Simulation summary

r2SCAN meta-GGA run on amorphous form of InGaZnO₄, Ga atom (bonded to 4 O; 3.19 Å from the defect) at an O vacancy holding one H (charge -1; as H on metal; the missing O was bonded to 3 In and 1 Zn; nearest metals Zn at 1.6 Å, In at 1.9 Å, In at 2.4 Å, In at 2.4 Å and Ga at 3.5 Å) (remark: not checked against measurements; a learned potential made the glass; metals trap two of the electrons, and in HSE06 such forms are almost never as stable as charge +1; without the cell's charged background, about 0.2 eV higher per unit of positive charge; with the core hole its sign may differ) finished: initial-state contribution to the Ga 1s binding energy shift from the average over Ga atoms in the defect-free film = 0.00 eV, Ga 1s BE shift (initial state only, same atom, defective minus pristine) = 0.06 eV